First-principles data

* AsGa$_{3}$In$_{2}$Sb$_{4}$ (Imm2, #44), (100) face, film 8.7 angstroms in thickness: HSE03 computed minimum direct energy gap 1.010 eV
* FeGa$_{2}$Pt$_{9}$ (P4/mmm, #123), neutral platinum vacancy (VPt) (site 3 of 4), 48-atom host supercell: GGA-PBEsol (remark: not the ground state) density of states N(E) averaged over approximately E$_{F}$ ± 0.4 eV 0.710 states/eV per atom, near-E$_{F}$ spin polarization -1.82 %, net spin magnetization integrated over the cell 17.85 μ_B, highest spin moment of any atom 3.337 μ_B
* CoCu$_{4}$Pt$_{2}$ (Immm, #71): r²SCAN formation energy -0.07 eV atom⁻¹
* C$_{2}$MoNb$_{2}$Ta (P3m1, #156), boron-on-carbon substitution (BC) (next to 6 Nb), 1/8 substitution: r2SCAN+SOC (remark: doubtful: it includes the strain energy of another functional's geometry) ΔE$_{sub}$ 0.61 eV
* AgCu5 (P4/mmm): EAM (force field) elastic stiffness c44 70.37 GPa, Voigt-Reuss-Hill Poisson ratio ν$_{VRH}$ 0.348, speed of sound (longitudinal, polycrystalline) 4.726 km s⁻¹, transverse wave speed c$_{T}$ in a polycrystalline solid 2.282 km s⁻¹, Debye temperature (elastic) 326.7 K
* AuPdSn (I4mm, #107), cadmium-on-gold substitution (CdAu), 1/9 substitution: r2SCAN+SOC density of states N(E) averaged over approximately E$_{F}$ ± 0.4 eV 0.370 states/eV per atom
* GaInO$_{4}$Zn (Cmcm, #63): GGA-PBEsol computed largest spacing between adjacent energy levels near the Fermi level 0.884 eV, computed E$_{LUMO}$ − E$_{HOMO}$ 0.884 eV; vs observed: GaInO4Zn (R-3m): band gap 3.5 eV (single crystal)
* CGe$_{2}$SiSn (Cm, #8): r²SCAN density of states N(E) averaged over approximately E$_{F}$ ± 0.4 eV 0.123 states/eV per atom, alloy formation enthalpy from the Cm parent compounds SnSi$_{3}$C and SnGe$_{3}$C 39.08 meV/atom
* Ta3B2 (P4/mbm), Sb substituting for Ta (12-fold site), 1 in 18: GGA-PBEsol ΔE$_{sub}$ 2.94 eV
* BCa$_{2}$FN$_{2}$ (Pnma, #62), (001) face, film 9.9 angstroms in thickness: r²SCAN computed bandgap 2.98 eV
* tetragonal BaO$_{2}$, scandium-on-barium substitution (ScBa), doped with 8.33% scandium: GGA-PBEsol (remark: doubtful) computed largest spacing between adjacent energy levels near the Fermi level 2.206 eV
* Ta$_{6}$Zn$_{7}$ (R-3m, #166), (10-11) face, film 12.8 angstroms in thickness: r²SCAN WF 4.07 eV